First-principles data

zinc-blende GaAs (space group F$\bar{4}$3m), sulfur-for-arsenic substitution adjacent to the hydrogen interstitial, charge +1, spin 1/2, about C3v symmetry, nucleus: Ga with 4 As at 2.44 to 2.45 Å, 6.78 Å from the atom with the most spin, mean of 3 alike by DD-PBE0 on HSE06 geometries (remark: this charge is never the stable one; the isotropic part lacks core polarization) -> isotropic hyperfine parameter a(⁶⁹Ga) 43.5 MHz, ⁶⁹Ga anisotropic hyperfine parameter b (A∥ = a + 2b) 3.89 MHz
pristine (010) facet of β-phase Ga$_{2}$O$_{3}$, etch step *OH + *OH → *O + H2O(g) (H2O forming from OH and a neighbouring OH; once the site has reacted with 2 HCl), 1.37 nm² cell by rev-vdW-DF2//r2SCAN+rVV10 (remark: not checked against measurements; a higher saddle may lie on the way; the initial surface may have a lower form; the saddle covers only a later part of the step; the saddle covers only part of the step; the surface is metastable, as it has a lower form) -> backward barrier from the surface-bound products 0.40 eV
magnesium-doped Hf$_{0.5}$Zr$_{0.5}$O$_{2}$ in the polar Pca2_1 phase, Mg on 6.25% of cation sites with compensating V_O on 3.12% of O sites, clamped to the polar phase's (001) plane at +2% biaxial strain, in its own lowest orientation, one quasi-random Hf15Zr15Mg2O62 cell by r2SCAN+rVV10 -> average effective coordination number of O 3.3, d$_{mean}$(O), bond length 2.137 Å
activated complex for fluorine diffusion into the silicon-terminated (011) face of PtSi, axes b < a < c, the most weakly bound atom of an adsorbed layer of 5.1 F atoms/nm² (4 per cell), with the others left on the surface, between its most stable site on the surface and that up to 2.37 Å deep by rev-vdW-DF2 (remark: the saddle leads to a state with a displaced host atom) -> largest shift in a host atom's position caused by all fluorine atoms in the cell 3.12 Å, energy needed to deform the host lattice to accommodate all F atoms in the cell 3.75 eV
β-ZrF$_{4}$ (100) facet, ligand transfer F* + Ga(NMe2)3 → NMe2* + GaF(NMe2)2, which hands NMe2 to a top Zr atom (originally bonded to 6 F), 1.54 nm² cell by rev-vdW-DF2//r2SCAN+rVV10 (remark: r2SCAN+rVV10 missed its lab check on barriers; a lower path may exist) -> intrinsic activation energy (relative to the adsorbed reactant) 0.62 eV, energy of the transition state relative to the isolated reactants -0.90 eV, backward barrier from the adsorbed product state 0.09 eV
interstitially dissolved nitrogen just under the stepped (211) face of rhodium, the most weakly bound atom of an adsorbed layer of 9.9 N atoms/nm² (7 per cell), with the others left on the surface, most stable site up to 2.15 Å deep by rev-vdW-DF2 (remark: this method missed its lab check on pure metals; a whole plane shifted sideways, so it may depend on the slab's size; reference state: metastable, as a structure with two adatoms bonded lies lower) -> energy relative to the N adatom 0.09 eV
Si-I, gold on a lattice site adjacent to the iron interstitial, charge 0, spin 3/2, about Cs symmetry, nucleus: Si with 4 Si at 2.34 to 2.40 Å and 1 Fe at 2.61 Å, 2.61 Å from the atom with the most spin by PBEsol on HSE06 geometries (remark: another electronic state than HSE06's; not a gapped ground state in this method) -> Voronoi spin population of the atom 0.052 electrons
m-phase Hf$_{0.5}$Zr$_{0.5}$O$_{2}$ (P21/c) containing gallium at 9.38% and vanadium at 9.38% of all cations, stress-free, one quasi-random Hf13Zr13Ga3V3O64 cell by r2SCAN+rVV10 (remark: not checked against measurements) -> energy relative to the polar orthorhombic Pca2_1 phase -33.6 meV per formula unit
α-cristobalite SiO2(101) with 4.9 Cl per nm², etch step (*O)2SiCl2 + HF(g) → (*O)SiCl2F + *OH (HF breaking the Si-O back bond; once the site has reacted with 1 HCl), 1.63 nm² cell by rev-vdW-DF2//r2SCAN+rVV10 (remark: not checked against measurements) -> adsorption energy of the pre-reaction complex (negative if exothermic) -0.19 eV, relative energy of the product (separated reactants = 0) 0.28 eV, product energy relative to the separated reactants at the best site found -0.55 eV
adsorbate-free Ta(110) surface, ordered monolayer of the alcohol C10H5F17O (R-OH → RO* + ½ H2, R = 1H,1H,2H,2H-perfluorodecyl) by r2SCAN+rVV10 on rev-vdW-DF2 geometries (remark: this kind of calculation missed its lab check) -> optimal packing density among 2.61, 3.26 and 3.72 (lowest energy per molecule) 3.26 molecules/nm²
hexagonal La$_{2}$O$_{3}$ (space group P$\bar{3}$m1), nitrogen-for-oxygen substitution adjacent to a silicon-for-lanthanum substitution, charge 0, on the O site with 4 La at 2.37 to 2.45 Å, atom: O with 1 Si at 1.68 Å and 3 La at 2.64 to 2.73 Å, 1.7 Å from the defect by HSE06 ΔSCF on r2SCAN geometries (remark: such values missed their lab check) -> O 1s binding energy shift with respect to the corresponding site in the pristine bulk 0.81 eV, O 1s binding energy minus its site-averaged value in the defect-free lattice 0.94 eV
amorphous InGaO_x (In/Ga = 1/5), Ga atom (bonded to 3 O and 1 H; to 4 O without the defect; 1.52 Å from the defect) at an O vacancy holding one H (charge +1; as H on metal; the missing O was bonded to 3 Ga; nearest metals Ga at 1.5 Å, Ga at 1.9 Å, Ga at 3.4 Å, Ga at 3.6 Å and Ga at 3.6 Å) by DFT-r2SCAN (remark: not checked against measurements; a learned potential made the glass; includes a lasting rearrangement of the glass; without the cell's charged background, about 0.2 eV higher per unit of positive charge; with the core hole its sign may differ) -> initial-state gallium 1s core-electron binding energy minus its mean value in the film without defects 0.26 eV, change in the atom's initial-state Ga 1s binding energy on introducing the defect 0.23 eV
H$_{2}$ adsorbed on Al-terminated γ-TiAl(110) precovered with 7.3 I per nm², 1.37 nm² cell by optB88-vdW//rev-vdW-DF2 (remark: the same calculation in rev-vdW-DF2 missed its lab check on clean surfaces; the surface itself rearranges; the layer rearranges into a lower form than its reference; an adsorbed state may be short-lived; the search may have missed a lower arrangement of the layer; may include a further rebuilding of the surface) -> ΔE$_{ads}$ (negative for stable adsorption) -0.06 eV, weakening of adsorption relative to the clean surface (positive if weaker) -0.01 eV
bare Ni(111), ordered monolayer of the amine C8H19N (R-NH2 → RNH2*, R = octyl), 5.5 molecules per nm², 2 per cell by r2SCAN+rVV10 on rev-vdW-DF2 geometries (remark: this kind of calculation missed its lab check; such changes were mostly too negative; not every molecule is bonded to the surface) -> Φ$_{coated}$ − Φ$_{uncoated}$ -2.12 eV
TiN(111) surface with a complete O layer in place of the next N layer and H on a third of the O atoms, band of the bend of OH bonded to three Ti (2 modes per cell) at the reacting site before the step O-H* + SiMe3(NMe2) → O-SiMe3* + HNMe2, 0.9 nm² cell by DFT-PBEsol (remark: such values missed their lab check in r2SCAN+rVV10; an idealized termination) -> intensity-weighted mean harmonic frequency 603 1/cm
amorphous InGaO_x (In/Ga = 2/1), Ga atom (bonded to 5 O; 3.38 Å from the defect) at an O vacancy holding one H (charge +1; as H on metal; the missing O was bonded to 2 In and 2 Ga; nearest metals Ga at 1.8 Å, Ga at 2.6 Å, In at 2.7 Å, Ga at 3.5 Å and Ga at 3.5 Å) by HSE06 on r2SCAN geometries (remark: such values missed their lab check; a learned potential made the glass; includes a lasting rearrangement of the glass) -> ⁷¹Ga C_Q -15.8 MHz
Si dangling bond (backed by two Si and one O) with added O near the interface of SiO2 on Si0.75Ge0.25(001) strained to Si, 0.8 Å into the Si0.75Ge0.25 from interface 2 by TASK (remark: one site in one model; a lower structure may be missing; the passivant also bonds to other atoms; the same calculation in HSE06 missed its lab check) -> trap energy E$_{T}$ − E$_{V}$ for the 0/-1 transition, with respect to the Si$_{0.75}$Ge$_{0.25}$ valence band 0.03 eV
H$_{3}$PO$_{4}$ attack on a Sn(OH)-OSnOH cluster representing SnO with Sn–O bond rupture in aqueous medium, 3 further explicit waters, etchant at 1 mol/L, a path on which the metal first binds the new group by ωB97M-V/C-PCM//B3LYP-D4 (remark: this method missed its lab check; no saddle was found, so a constrained structure stands in for it; includes the metal's uptake of water; the metal may hold too few waters; forms with a further bridge, which can be much lower, were left out) -> G(TS2) − G(separated reactants) for the Sn–O bond-breaking step at 25 °C -93.1 kJ/mol
adsorbate-free Mo(110) surface, ordered monolayer of the carboxylic acid C12H25NO2 (R-COOH → RCOO* + ½ H2, R = 11-aminoundecyl), 4.77 molecules per nm², 1 per cell by optB88-vdW on rev-vdW-DF2 geometries (remark: not checked against measurements; noisy by about 0.05 eV) -> work function of the surface without the monolayer 4.85 eV
(0001)-oriented β-Si$_{3}$N$_{4}$ capped with Cl and NH at respective areal densities of 6.0 and 6.0 per nm², etch step (*N)SiCl3 + HCl(g) → *NH + SiCl4(g) (HCl breaking the last Si-N back bond; once the site has reacted with 2 HCl), 1.50 nm² cell by transition-state theory on HSE06-D3(BJ)//r2SCAN+rVV10 (remark: r2SCAN+rVV10 missed its lab check on barriers; includes the strain of a crowded layer) -> log10 of the reaction rate per free site in s⁻¹ from the gas phase at 1 Torr and 25 °C -17.7, log10 of the reaction rate per free site in s⁻¹ from the gas phase at 1 Torr and 250 °C -9.1, log10 of the reaction rate per free site in s⁻¹ from the gas phase at 1 Torr and 600 °C -4.5, common logarithm of the rate coefficient in s⁻¹ for crossing the barrier from the adsorbed state at 25 °C -11.7, common logarithm of the rate coefficient in s⁻¹ for crossing the barrier from the adsorbed state at 250 °C -2.1
clean diamond(001)-2×1, neutral Al atom on C's site, 1.01 nm² cell by r2SCAN+rVV10 (remark: a structure isn't fully relaxed; includes a rearrangement of the surface; the dopant has lost some of that site's bonds) -> Bader atomic charge of Al in layer 2 2.34 e
a-Ni$_{48}$Al$_{12}$O$_{40}$, melt-quenched, begun with parallel moments by LDA on PBEsol geometries (remark: its elements have begun to separate, so it may depend on the cell's size; a learned potential made the glass) -> g(E$_{F}$) 0.86 states/(eV atom)
reaction Cu(hfac)(cod)* → Cu(hfac)* + cod* on Al-terminated θ-CuAl2(001) precovered with 1.6 hfac per nm², 1.83 nm² cell, cod: 1,5-cyclooctadiene, hfac: hexafluoroacetylacetonate by harmonic transition-state theory on RPBE//rev-vdW-DF2 (remark: the barrier may be far too high, as the path may not begin at the reactant's lowest pose; the surface itself rearranges; the layer rearranges into a higher form than its reference, and a lower one may exist; may be too fast, as any rise to the separated fragments isn't counted; further bonds break past the saddle) -> base-10 logarithm of the reaction probability per incident gas molecule at 300 °C, if not blocked by the layer -21.1
Zn_Hf defect near the interface between amorphous HfO$_{2}$ and the amorphous InGaZnO$_{4}$ beneath it, 1.3 Å into the amorphous HfO2 from interface 2, at a site bonded to 6 O by DFT-HSE06 (remark: one site in one model; includes a wider rearrangement of the stack; involves a charge at which the stack's own anions bond to each other; this method missed its lab check; includes rebonding) -> total mass-weighted displacement, 0/-2 14.2 amu^½ Å